Simulation summary

[DD-PBE0 on HSE06 geometries] monoclinic InGaZnO₄ (No. 10), nearest-neighbor V_In–Hf_In pair, Ga and Zn ordered in rows, charge -1, spin 1/2, on the In site with 6 O at a mean 2.19 Å and the In site with 6 O at a mean 2.19 Å, about C1 symmetry, nucleus: Ga with 5 O at 1.87 to 2.17 Å, 4.8 Å from the atom with the most spin: quadrupole coupling eQVzz/h of ⁶⁹Ga = 8.48 MHz, net spin on the atom (in its Voronoi cell) = 0.000 electrons
[r²SCAN+rVV10] tBuNH2 adsorbed on α-quartz SiO2(0001) with 9.7 geminal silanols per nm², coverage 0.70 per nm², intact (remark: this method missed its lab check): adsorption energy (negative if bound) = -0.84 eV
[r²SCAN+rVV10] Si(110) with adsorbed H covering the rest of the surface, band of the Si-H stretch of SiH bonded to Ge and two Si (one mode per cell) at the reacting site after the step Cl* + H* → HCl(g) (at two bonded surface atoms (Si-Cl and Ge-H)), 1.3 nm² cell (remark: the product may have lower forms): mean length of the stretching bonds = 1.497 Å, Cartesian force constant between the bond's two atoms (along the bond) = 15.6 eV/Å²
[HSE06-D3(BJ)//r²SCAN+rVV10] amorphous HfO₂ surface with an OH density of 6.7 nm⁻², reaction [C6H6N]* + Hf(MeCp)2Me2 → Me* + [C6H6N]Hf(MeCp)2Me (Hf(MeCp)2Me2 = dimethylbis(methylcyclopentadienyl)hafnium) at a full inhibitor layer of aniline (bound by aniline + OH* → C6H6N* + H2O; 4.2 per nm²), less one molecule per cell,, 1.19 nm² cell (remark: not checked against measurements; one patch of a glass that a learned potential made): reaction energy (from the separated reactants to the adsorbed products) = -0.61 eV, reaction energy (from the separated reactants to the separated products) = 0.71 eV